Computed values

Au₃BiIn₂ in C2/m, no. 12; DFT-PBE; ΔEf: -0.05 eV per atom
AlIn₂Sb₃ in P3m1, no. 156; LAK (remark: doubtful: it includes the strain energy of another functional's geometry); ΔEf: -0.27 eV per atom
CsKGe2I6 in R3m; rSCAN (remark: doubtful: it includes the strain energy of another functional's geometry); ΔEf: -1.01 eV per atom
Na₆Se₄Zn in P6₃mc, no. 186; DFT-PBEsol; ΔEf: -0.99 eV per atom
ordered In₀.₇₅Ga₀.₂₅Te₀.₇₅Se₀.₂₅ in Immm, no. 71; DFT-r2SCAN; ΔEf: -0.37 eV per atom
Rh₃W in P6₃/mmc, no. 194; MACE-MPA-0 (machine-learned potential); ΔEf: -0.27 eV per atom
Mg3PbO4 in I4mm; DFT (LDA); ΔEf: -2.23 eV per atom
Zn5S4Te in I-4m2; DFT-r2SCAN; ΔEf: -0.87 eV per atom
C₂ScTa in R3̄m, no. 166; DFT-PBEsol; ΔEf: -0.76 eV per atom
InLi in Pm3̄m, no. 221; optB86b-vdW (remark: doubtful: it includes the strain energy of another functional's geometry); ΔEf: -0.29 eV per atom
PdPt₃Sr₂ in R3̄m, no. 166; DFT-PBEsol; ΔEf: -0.77 eV per atom
orthorhombic GeS in Pnma, no. 62, 2D sheet, 1L; MACE-MPA-0 (machine-learned potential) (remark: doubtful: it includes the strain energy of another functional's geometry); ΔEf: -0.24 eV per atom
C₂TaTi in R3̄m, no. 166; DFT-PBEsol; ΔEf: -0.86 eV per atom
BaPbZr2O6 in Pmm2; DFT-PBEsol (remark: doubtful: it includes the strain energy of another functional's geometry); ΔEf: -2.95 eV per atom
corundum-type In₂S₃; revPBE (remark: doubtful: it includes the strain energy of another functional's geometry); ΔEf: -0.44 eV per atom [measured: In2S3 (I41/amd): formation enthalpy -82.8 kcal/mol (Knudsen mass spectrometry)]
Li₂Na₃O₆Re in C2, no. 5; DFT-PBEsol; ΔEf: -1.84 eV per atom
MoSi in P2₁3, no. 198; SevenNet-0 (machine-learned potential); ΔEf: -0.56 eV per atom
PtSc₂Zn in Fm3̄m, no. 225; PET-OMAD-S (machine-learned potential); ΔEf: -0.85 eV per atom
AlO₃Y in R32, no. 155; RPBE (remark: doubtful: it includes the strain energy of another functional's geometry); ΔEf: -2.89 eV per atom [measured: AlO3Y (perovskite, Pnma): formation enthalpy -3.7589 eV/atom (298 K)]
ordered YSc₁.₅In₁.₅N₄ in Pmm2, no. 25; DFT-PBE; ΔEf: -0.96 eV per atom
AlO₆PbScSn in R3, no. 146; DFT (LDA) (remark: doubtful: it includes the strain energy of another functional's geometry); ΔEf: -2.64 eV per atom
CNTi₄ in I4̄m2, no. 119; DFT (LDA) (remark: doubtful: it includes the strain energy of another functional's geometry); ΔEf: -1.17 eV per atom
SnGe3O8 in C2; PW91; ΔEf: -1.47 eV per atom
ordered Hf₀.₅Zr₀.₅Si in P2₁/m, no. 11; revPBE (remark: doubtful: it includes the strain energy of another functional's geometry); ΔEf: -0.86 eV per atom
Ga₃Li₂NaS₃Se₃ in P31m, no. 157; r2SCAN+D4 (remark: doubtful: it includes the strain energy of another functional's geometry); ΔEf: -0.95 eV per atom
IPZn₂ in R3m, no. 160; SevenNet-0+D3(BJ) (machine-learned potential); ΔEf: -0.37 eV per atom
BaSrGa8 in C2/m; MACE-MPA-0 (machine-learned potential); ΔEf: -0.44 eV per atom
SrAlSi in P-6m2; MACE-MPA-0 (machine-learned potential); ΔEf: -0.41 eV per atom
Co₂NTa₄ in Fd3̄m, no. 227; SevenNet-0 (machine-learned potential); ΔEf: -0.59 eV per atom
BNi₂ in I4/mcm, no. 140; DFT-r2SCAN; ΔEf: -0.29 eV per atom [measured: formation enthalpy -63.8 kJ/mol, or -0.22 eV/atom (tetragonal, 298 K)]
LiAlTe2 in I-42d; MACE-MPA-0 (machine-learned potential); ΔEf: -0.75 eV per atom
Sc3In2GaN6 in C2/m; PET-OMat-S (machine-learned potential); ΔEf: -0.85 eV per atom